First-principles data

When Ti2VB6 (titanium vanadium boride) [No. 191] is calculated with DFT (PBEsol), the intrinsic resistivity at 300 K is 6.3 uOhm cm.
When YScZnIn [F-43m] is calculated with r2SCAN meta-GGA (remark: doubtful), the intrinsic resistivity at 300 K is 34.6 uOhm cm.
When intermetallic TiNbCu3Al3 [No. 99] is calculated with DFT (PBEsol), the intrinsic resistivity at 300 K is 58.9 uOhm cm.
We ran DFT (PBEsol) on Y4RuZn3 [P4/mmm] and found that its intrinsic resistivity at 300 K is 55.0 uOhm cm.
We ran r2SCAN meta-GGA on intermetallic Ti2Re [No. 164] and found that its intrinsic resistivity at 300 K is 21.7 uOhm cm.
We ran r2SCAN meta-GGA on MgYLa2O (magnesium yttrium lanthanum oxide) [No. 123] and found that its intrinsic resistivity at 300 K is 49.5 uOhm cm.
We ran DFT (PBEsol) on MgHf2C [R-3m] and found that its intrinsic resistivity at 300 K is 25.5 uOhm cm.
We ran DFT (PBEsol) on intermetallic Ru2PtNi [No. 65] (+1.6% biaxial strain in the (100) plane) and found that its intrinsic resistivity at 300 K is 14.6 uOhm cm.
When HfTaTi2N4 [I4/mmm] (on the lattice of HfZrTi2N4) is calculated with DFT (PBEsol), the intrinsic resistivity at 300 K is 33.1 uOhm cm.
We ran r2SCAN meta-GGA on LuTiGe (lutetium titanium germanide) [No. 129] and found that its intrinsic resistivity at 300 K is 42.0 uOhm cm.
We ran r2SCAN meta-GGA on intermetallic Sr2Ga3Al5 [No. 115] and found that its intrinsic resistivity at 300 K is 24.1 uOhm cm.
We ran DFT (PBEsol) on V2CGe MAX phase (+1.12% shear strain between [1-100] and [11-20]) and found that its intrinsic resistivity at 300 K is 22.7 uOhm cm. Experimentally, unstrained V2CGe (P63/mmc) has a resistivity of 36 μΩ cm (300 K).
When TiRhAl5 [P4/mmm] is calculated with DFT (PBEsol), the intrinsic resistivity at 300 K is 16.4 uOhm cm.
We ran DFT (PBEsol) on intermetallic Y2ZnAl [No. 225] and found that its intrinsic resistivity at 300 K is 33.1 uOhm cm.
When ZrRu3B (zirconium ruthenium boride) [No. 221] (on the lattice of TaRu3B) is calculated with r2SCAN meta-GGA, the intrinsic resistivity at 300 K is 8.8 uOhm cm.
When Ta4N3 [I4/mmm] is calculated with DFT (PBEsol), the intrinsic resistivity at 300 K is 24.9 uOhm cm.